HSE06 hybrid DFT predicts that an In atom occupying a Sn lattice site next to an In atom occupying a Sn lattice site (In_Sn–In_Sn) in rutile SnO2 (P4_2/mnm, tetragonal) (ground-state structure at each charge state q) (remark: the pair may not be bound; not checked against measurements) has a relaxation volume of the defect with charge -2, electron chemical potential at the VBM of 10.2 Å^3, a relaxation volume of the defect with charge -2, electron chemical potential at the CBM of -7.4 Å^3, a strain derivative of the defect formation energy, dE_f/dε, for biaxial tension in the (001) plane, q = -2, E_F at the VBM of -149 meV/% and a formation energy strain slope, uniaxial tension ∥ [100], q = -2, E_F − E_VBM = 0 of -31 meV/%.
optB88-vdW on rev-vdW-DF2 geometries gives an ordered monolayer of the thiol C4H10S (R-SH → RS* + ½ H2, R = butyl) on bare Ru(10-10) surface (Γ = 4.36 molecules nm⁻², 1/cell) (remark: not checked against measurements; noisy by about 0.05 eV) a work function Φ of the uncoated substrate of 5.04 eV.